Computed values

DD-RSH-CAM gives a Se vacancy defect (VSe) in In₂GeSe (space group No. 122) a transition level above valence band (+2/0) of 0.39 eV and a transition level below conduction band (+2/0) of 0.15 eV.